When Al on Ge's site in Zn2GeSiN4 (P21) is calculated with r²SCAN with HSE06 band edges (remark: further charges may be stable), the number of unpaired electrons (q = 0) is 1 and the number of unpaired electrons (q = -1) is 0.00.
We ran r²SCAN with HSE06 band edges on the point defect Mg<sub>i</sub> in rocksalt MgSe (Fm-3m) (in the growth that favours it most) (remark: further charges may be stable) and found that its formation energy with the Fermi level at midgap is 1.22 eV.
When the point defect O<sub>F</sub> in Pb<sub>2</sub>SO<sub>4</sub>F<sub>2</sub> (C2/c) is calculated with HSE06, the trap level E<sub>t</sub> − E<sub>v</sub> (-1/+1) is 0.74 eV and the trap depth E<sub>c</sub> − E<sub>t</sub> (-1/+1) is 4.31 eV.
When a random alloy of Hg0.486Cd0.514Te (F-43m) is calculated with HSE06, the calculated E<sub>gap</sub> with SO coupling is 0.47 eV and the calculated bandgap bowing coefficient b is 0.13 eV.
We ran r2SCAN on Be on Al's site next to a vacancy of N in wurtzite AlN (P63mc) and found that its trap level E<sub>t</sub> − E<sub>v</sub> (+1/+2) is 0.93 eV, its trap level E<sub>t</sub> − E<sub>v</sub> (0/+1) is 1.23 eV and its trap level E<sub>t</sub> − E<sub>v</sub> (-1/0) is 4.47 eV.
When Al on Ge's site in GeSi3O8 (P3221) is calculated with r²SCAN with HSE06 band edges (remark: further charges may be stable), the number of unpaired electrons (q = 0) is 1 and the number of unpaired electrons (q = -1) is 0.00.
When an isolated Sn impurity in Zr<sub>5</sub>Sb<sub>3</sub>S (P6<sub>3</sub>/mcm) is calculated with r2SCAN (remark: it replaces Sb), the solution energy E<sub>sol</sub> at solute saturation is -0.03 eV and the volume change ΔV is 0.5 Å³ per solute atom.
We ran r²SCAN+rVV10 on TaNS(0001) (R-3m) (terminated by S over Ta) and found that its calculated surface band gap is 1.03 eV.
When the (10-1) surface of Cs3AlP2 (P21/c) (ending in Cs over Cs and 2 Cs) is calculated with r²SCAN+rVV10, the E<sub>surf</sub> is 0.29 J/m^2.
When the point defect Cl<sub>Se</sub> in ScSe<sub>2</sub> (C2/m) (site 4i at 0.19 0 0.72) is calculated with HSE06, the trap level E<sub>t</sub> − E<sub>v</sub> (0/+1) is 0.88 eV and the trap depth E<sub>c</sub> − E<sub>t</sub> (0/+1) is 0.02 eV.
We ran r²SCAN with HSE06 band edges on the point defect Li<sub>i</sub> in Ba<sub>2</sub>Ge (Pnma) (in the growth that favours it most) and found that its formation energy with the Fermi level at midgap is 0.49 eV.
When Sn<sub>3</sub>PbTe<sub>4</sub>(010) (Cmmm) (terminated by Sn<sub>2</sub>Te<sub>2</sub> over PbSnTe<sub>2</sub>, from the bulk band edges) is calculated with HSE06, the E<sub>vac</sub> − E<sub>VBM</sub> is 4.04 eV.
When the (100) surface of VWMo2 (Fm-3m) (ending in 2 Mo over VW and, on the other side, ending in VW over 2 Mo) is calculated with r2SCAN, the average surface formation energy is 3.92 J/m^2 and the average isotropic surface stress (positive = tensile) is 2.6 N/m.
When an isolated Sb impurity in CoMn<sub>2</sub>Ge (Imm2) is calculated with r2SCAN (remark: it replaces Ge; with a chemical potential of -0.23 eV for the replaced atom), the enthalpy of solution from the pure element is 0.65 eV.
We ran r2SCAN on the point defect V<sub>Ti</sub><sup>0</sup> in ordered Zr<sub>0.125</sub>Ti<sub>0.875</sub>N (Fm-3m) (site 24d at 0 0.25 0.25, Ti-rich) and found that its E<sub>f</sub> (unrelaxed) is 3.76 eV and its Δμ<sub>tot</sub> is 0.0 μB.
When Sn<sub>2</sub>Zn<sub>2</sub>Ba(001) (P4/nmm) (terminated by half a layer of Ba over Sn) is calculated with r2SCAN, the workfunction is 2.85 eV.